First-principles data

anatase TiO2 (I41/amd), interstitial Ca, in the lowest form on its migration path by DFT-HSE06 (remark: a rival form or path lies close; not checked against measurements) => lowest principal value of the elastic dipole tensor for q = +2, E$_F$ = E$_{VBM}$ (positive = expansive) 9.0 eV, P$_2$ (principal elastic dipole components ordered P$_1$ ≤ P$_2$ ≤ P$_3$, positive = expansive), q = +2, E$_F$ = E$_{VBM}$ 17.1 eV, largest elastic dipole eigenvalue at charge +2, Fermi energy at the valence-band maximum (positive if the lattice expands) 35.0 eV
(CH$_3$)$_3$CNH$_2$ on F-precovered Ru(0001) (11.8 F/nm²), surface cell area 1.02 nm² by rev-vdW-DF2 (remark: this method missed its lab check on clean surfaces) => adsorption energy ΔE$_{ads}$ (exothermic negative) -1.91 eV, change in E$_{ads}$ with respect to the pristine surface (positive = less strongly bound) -0.47 eV
C (Fd-3m), Zr on C's site, charge +1, spin 1/2, about Cs symmetry, nucleus: C with 3 C at 1.46 to 1.53 Å and 1 Zr at 1.90 Å, with the most spin, mean of 2 alike by r2SCAN on HSE06 geometries => net unpaired spin inside the atomic Voronoi polyhedron 0.218 electrons
diamond-cubic germanium (Fd-3m, cubic), tantalum substitutional, charge state +1, off-site Ta (interstitial–vacancy-like), free-carrier scattering neglected, defect concentration 1×10²⁰ cm⁻³ by r2SCAN + T-matrix and Boltzmann transport (remark: this method missed its lab check on dopants that give free carriers) => phonon thermal conductivity at 300 K with the defect's mass mismatch but unchanged force constants 41.6 W/(m·K), LTC at 300 K with the defect modelled solely by changes in interatomic force constants 30.3 W/(m·K)
hexagonal Ta$_2$AlC (P6$_3$/mmc, hexagonal), B at a vacancy trap on the Ta sublattice by RPBE on rescaled r2SCAN geometries (remark: not checked against measurements; the lowest interstitial has a host atom off its site, which may take a high barrier to reach; in the undisturbed crystal it would dissolve less, bind to vacancies more strongly and perhaps move faster; a site further from the vacancy may bind it more) => log10 of the vacancy concentration per host atom required to trap 50% of the B at 100 °C -0.8, log10 of the vacancy concentration per host atom required to trap 50% of the B at 400 °C -1.0, log10 of the vacancy concentration per host atom required to trap 50% of the B at 800 °C -1.2
MoHCp(CO)3 adsorbed on Mo(110) precovered with 11.4 O per nm², surface cell area 1.75 nm² by rev-vdW-DF2 (remark: this method missed its lab check on clean surfaces; a bond is so stretched that an adsorbate may be little more than its pieces; it may split as it lands; the layer has a lower arrangement that the search missed) => adsorption energy ΔE$_{ads}$ (exothermic negative) -2.89 eV
glassy ZnSnO$_3$, reaction Zn-O + H2O → Zn-OH + H-O of one molecule with one Zn-O bond, single site picked for low TS energy, d(Zn–O) = 2 Å, attacked Zn coordination 4 O, leaving O coordination 2 Zn + 1 Sn, angles to the bond at that O = 97°, 125° by rev-vdW-DF2 on r2SCAN+rVV10 geometries (remark: the same calculation in r2SCAN+rVV10 missed its lab check on reaction energies; a learned potential made the glass; other bonds change too; the search is unsure in glasses with a metal; includes a lasting rearrangement of the glass) => reaction energy relative to the gas-phase molecule and the pristine glass (negative = exothermic) 0.33 eV
HCHO* → CH$_2$* + O* on EtCp-precovered Rh(111) (1.9 EtCp/nm²), surface cell area 1.57 nm² by harmonic transition-state theory on optB88-vdW//rev-vdW-DF2 (remark: the same calculation in rev-vdW-DF2 missed its lab check on clean surfaces' barriers) => log10(k$_1$/s⁻¹), forward step, T = 200 °C 2.5, log10(k$_1$/s⁻¹), forward step, T = 300 °C 4.4, log10(k$_1$/s⁻¹), forward step, T = 400 °C 5.7, log10 of the site-normalized backward rate constant in s⁻¹ at unit coverages, 300 °C 3.0
RuSi (Pm-3m), Cd on Si's site, rich limits set by the pure elements or spontaneous vacancies, ignoring other compounds by PBEsol on r2SCAN geometries (remark: not checked against measurements; may not be converged with the cell's size) => defect formation energy of dissolved Cd, Ru-rich chemical potentials, bulk Cd reference 1.30 eV, defect formation energy of dissolved Cd, Si-rich chemical potentials, bulk Cd reference 2.22 eV
rhombohedral yttrium oxide fluoride (R-3m, rhombohedral), sulfur at the fluorine position by DFT-r2SCAN => Bader charge on S for defect charge state q = +3 1.06 e
polar Pca2₁ phase of ZrO$_2$ with 6.25 cat.% Ca and compensating vacancies on 3.12% of O sites, (111)-oriented film at 0% biaxial strain, single Zr$_{30}$Ca$_2$O$_{62}$ special quasirandom structure by r2SCAN+rVV10 (remark: the polar phase is strongly distorted) => theoretical density 5.778 g cm⁻³, effective polar optical phonon frequency 259 cm⁻¹
α-gallium mononitride, manganese at the gallium position next to a native nitrogen interstitial, charge state 0, total spin 5/2, approximate point group C1 by PBEsol on HSE06 geometries (remark: a state with opposed spins is lower; not HSE06's ground state) => integrated spin density summed over all Ga sites 0.21 electrons, integrated spin density summed over all Mn sites 3.58 electrons, integrated spin density summed over all N sites 1.20 electrons
cubic SiC (carborundum) (F-43m, cubic), substitutional P on the C site at the C core of a Lomer dislocation, Burgers vector 1/2⟨110⟩, line along ⟨110⟩, glide plane (001), core structure: 5/7 ring, one defect per 12.3 Å of line by HSE06 on r2SCAN geometries (remark: not checked against measurements; the crystal between the cell's cores is strongly sheared) => ground-state charge of the core-segregated defect with E$_F$ at the middle of the band gap 1 e, ground-state charge of the defect in bulk material away from the dislocation, E$_F$ at the middle of the band gap 1 e
gaseous Y(iPr)Cl2, name: dichloro(isopropyl)yttrium by ωB97M-V//ωB97X-D3(BJ) (remark: not checked against measurements) => vertical ionization potential 8.49 eV, IE_ad 7.62 eV, E(neutral) − E(anion) with both at the neutral equilibrium geometry 0.75 eV, adiabatic electron affinity (EA_a) 0.94 eV, negative-ion vertical detachment energy 1.09 eV
alpha-aluminium oxide, calcium at the aluminum position next to an oxygen vacancy, charge +2, spin 1/2, about C1 symmetry, nucleus: Ca with 8 O at 2.10 to 2.79 Å, part of the defect, 2.78 Å from the atom with the most spin by DFT-HSE06 (remark: the isotropic part lacks core polarization) => smallest principal ⁴³Ca hyperfine interaction constant by absolute value 1.86 MHz, ⁴³Ca principal hyperfine constant A$_2$ (middle in magnitude) 2.56 MHz, largest-magnitude principal value of the ⁴³Ca hyperfine tensor 2.57 MHz
interstitial O in amorphous In-Ga-Zn oxide (In:Ga:Zn = 5:1:6), at a site where it rests at charge 0 as a peroxide ion, with O bonded to In at 2.17 Å, Zn at 2.21 Å, In at 2.55 Å, and O bonded to In at 2.13 Å, In at 2.38 Å, In at 2.41 Å, Fermi level at the conduction band minimum, against ½O2 by DFT-r2SCAN (remark: a learned potential made the glass; not checked against measurements, and a related check on crystals missed; one site in one model) => formation energy in charge state -2 -1.06 eV
reaction Pt(CH2)(CH3)2(Cp)* → Pt(CH3)2(Cp)* + CH2* on Pt(111) by rev-vdW-DF2 => r(Pt···C) of the scissile bond in the transition structure 2.27 Å, TS imaginary mode frequency with a frozen slab (absolute value) 239 cm⁻¹, net QTAIM charge on the adsorbate in the transition state 0.15 e, ZPE difference between transition state and initial state -0.06 eV
H-terminated Si(001)-(2×1), reaction GeH3(g) + H* → GeH4(g) (abstraction by a radical) at a surface Ge atom next to Si, 2.36 nm² supercell by HSE06-D3(BJ)//r2SCAN+rVV10 (remark: its k-points omit Γ, so the gap may be too wide) => calculated thin-slab band gap including surface states before the reaction 2.41 eV, pre-reaction HOMO level of the slab relative to E$_{vac}$ -5.62 eV, lowest unoccupied orbital energy of the unreacted slab on the vacuum scale -3.20 eV, calculated thin-slab band gap including surface states at the transition state 2.07 eV, calculated gap between the highest occupied and lowest unoccupied levels of the reacted thin slab (surface states included, any gaseous product removed) 1.39 eV, energy of the slab's highest occupied state with respect to vacuum after reaction and desorption of any gaseous byproduct -5.28 eV
rutile germanium oxide, chromium at the germanium position, charge -1, spin 3/2, about D2h symmetry, nucleus: Ge with 6 O at 1.84 to 1.92 Å, 3.43 Å from the atom with the most spin, mean of 4 alike by PBEsol on HSE06 geometries => germanium-73 quadrupole coupling constant (QCC) 22.5 MHz, net unpaired spin inside the atomic Voronoi polyhedron 0.003 electrons
amorphous ternary oxide containing indium and gallium in a mole ratio of 3 to 1, In atom (bonded to 6 O; 3.12 Å from the defect) at interstitial H (charge +1; as a hydroxyl; nearest metals Ga at 2.4 Å, In at 2.6 Å, In at 2.7 Å, In at 2.8 Å and In at 3.1 Å) by DFT-r2SCAN (remark: such values missed their lab check, which had only other elements; a learned potential made the glass) => quadrupole coupling constant C_Q of ¹¹⁵In -209 MHz, η$_Q$ 0.56
HfO2 (Pca21), Al on Hf's site next to Ta on Hf's site, charge -1, spin 1/2, about C1 symmetry by r2SCAN on HSE06 geometries (remark: the electron may be partly the host's own) => integrated spin density summed over all Al sites 0.00 electrons, integrated spin density summed over all Hf sites 0.08 electrons, integrated spin density summed over all O sites 0.23 electrons, integrated spin density summed over all Ta sites 0.68 electrons
V_O near the orthorhombic HfO$_2$(100)/amorphous SiO$_2$ interface, site in the amorphous SiO$_2$ film, 2.1 Å off interface 2, CN = 2 (Si) by DFT-HSE06 (remark: one site in one model) => net spin polarization N↑ − N↓ in charge state +2 0.00 μB, shortest Si···Si separation across the vacancy, charge state +2 3.91 Å
aqueous cleavage of the Si-Si bond of SiF-Si at a corner of a ten-atom cage cut from silicon and capped with H, as on a (111) face (a cluster model of silicon) by F⁻ with NH4⁺, with 3 extra water molecules treated explicitly, 1 mol L⁻¹ preassembled etchant, via an associative pathway by PBE0-D3(BJ)/SMD//B3LYP-D4 (remark: this method missed its lab check; B3LYP-D4 and ωB97M-V disagree, so the saddle may be misplaced) => ΔG‡ at 25 °C (maximum rise in G from the reactants or any prior minimum) 94.1 kJ/mol, decadic logarithm of the Eyring–Polanyi rate per bond in s⁻¹ at 25 °C with the pre-formed etchant complex at 1 mol dm⁻³ -3.7
reactant adduct in the vapor-phase ligand-exchange step Nb(C$_2$H$_5$)F$_4$ + Zn(C$_2$H$_5$)$_2$ → Nb(C$_2$H$_5$)$_2$F$_3$ + Zn(C$_2$H$_5$)F, calculated as a singlet by PW6B95-D3(BJ)//ωB97X-D3(BJ) (remark: not checked against measurements) => ΔH_298 with respect to the isolated reactants -21.7 kJ/mol
an extra W atom in amorphous Ta3N5, charge +3, Fermi level at mid-gap, mean over cells' lowest sites by DD-PBE0 on r2SCAN geometries (remark: not checked against measurements; a learned potential made the glass; charge or spin leaves the guest in some cells; an electronic state is unsure; the glass settled further in some cells) => solution energy relative to a free W atom -11.01 eV
elementary step CH$_3$CH(CH)NC(CH$_3$)NCH(CH$_2$)CH$_3$* + O* → CH$_3$CH(CH)NC(CH$_3$)NCH(CH)CH$_3$* + OH* on Co(0001) by harmonic transition-state theory on rev-vdW-DF2 (remark: this method missed its lab check on barriers; the barrier may be far too high, as the path may not begin at the reactant's lowest pose) => log₁₀(k$_1$/s⁻¹), forward step, per site with θ = 1 for each adsorbed reactant, T = 200 °C 1.7, log₁₀(k$_1$/s⁻¹), forward step, per site with θ = 1 for each adsorbed reactant, T = 300 °C 3.8, log₁₀(k$_1$/s⁻¹), forward step, per site with θ = 1 for each adsorbed reactant, T = 400 °C 5.2, log10 of the site-normalized backward rate constant in s⁻¹ at unit coverages, 300 °C 3.8
InN (P63mc) with Sn on 2.78% of the In sites (8.9×10²⁰ cm⁻³), periodic array of neutral dopants, at the undoped r2SCAN lattice, no spin-orbit coupling by HSE06 on r2SCAN geometries (remark: not checked against measurements) => E$_V$(doped) − E$_V$(undoped) with the host cores aligned -0.038 eV, valence-band-edge spectral weight after doping 97 %, Sn contribution to the valence band maximum 0.2 %, doping-induced conduction band edge shift (aligned at the host cores) -0.149 eV, spectral weight retained by the conduction band edge 99 %, Sn-projected weight of the conduction-band edge 1.7 %
ferroelectric o-phase (Pca21) Hf$_{0.5}$Zr$_{0.5}$O$_2$ (001) layer between two grounded Ti-terminated TiC (111) contacts, 8 cation layers, ordered alloy, rock-salt TiC strained to match the film, abrupt interfaces, single domain, polarization referenced to cubic fluorite by TASK on r2SCAN+rVV10 geometries (remark: the same calculation in r2SCAN+rVV10 missed its lab check; includes any change in the interface's bonding) => Φ$_n$(P away from electrode) − Φ$_n$(P toward electrode) 0.61 eV
SiFI3 adsorbed on Si/Ti-terminated C54-TiSi2(131) (axes a < b < c) by rev-vdW-DF2 (remark: an adsorbate has partly split; close to its periodic image, so may depend on the cell's size; some starts fell apart, so it may be short-lived) => shortest F–Ti bond length between adsorbate and surface 2.10 Å, shortest Si_ads–Si_surf distance 2.56 Å, shortest I–Ti bond length between adsorbate and surface 2.72 Å, d(F–Si) in the adsorbate 1.77 Å, longest Si-I bond length in the adsorbate 3.03 Å
low-density a-InGaZnO$_4$ model with ρ = 4.75 g·cm⁻³, In atom (neighbours O at 2.03, 2.08, 2.09 and 2.13 Å; nearest metal Zn at 3.26 Å; 5.42 Å from the defect) at an O vacancy holding one H (charge 0; as H on metal; the missing O was bonded to 2 In, 1 Ga and 1 Zn; nearest metals In at 1.9 Å, In at 2.5 Å, Zn at 2.6 Å, Ga at 2.9 Å and Zn at 3.4 Å) by HSE06 on r2SCAN geometries (remark: not checked against measurements; a learned potential made the glass; it may ionize in a larger cell; this method's Ga and In couplings were 30 to 70% too small in two measured radicals; the isotropic part lacks core polarization; this form is never the stable one in HSE06) => isotropic hyperfine constant A$_{iso}$ of ¹¹⁵In 125 MHz, ¹¹⁵In HFCC (smallest-magnitude principal component) 124 MHz, principal value of A(¹¹⁵In) with the second-largest magnitude 125 MHz, principal ¹¹⁵In hyperfine coupling constant of greatest magnitude 126 MHz
N incorporated interstitially just under the mixed Si–Ti termination of TiSi(210), axes b < c < a, the most weakly bound atom of an adsorbed layer of 10.3 N atoms/nm² (10 per cell), with the others left on the surface, most stable site up to 2.15 Å deep by BEEF-vdW on rescaled rev-vdW-DF2 geometries (remark: the same calculation in rev-vdW-DF2 missed its lab check on pure metals; the layer reconstructs the surface, and other reconstructions may be lower; reference state: metastable, as a structure with one of the layer's atoms under the surface lies lower) => energy relative to adsorbed N -0.01 eV
indiffusion of atomic fluorine at the cobalt/silicon-terminated CoSi(100) surface, F_ads → F_sub for the weakest-bound of 4 adatoms per cell (5.1 atoms nm⁻²), minimum-energy sites, subsurface site taken within the first 2.15 Å, coadsorbates staying on the surface by r2SCAN+rVV10 on rescaled rev-vdW-DF2 geometries (remark: not checked against measurements; the slab may have a lower magnetic state; the saddle leads to a state with another adatom moved) => overall electronic energy barrier (w/o ZPVE) 4.96 eV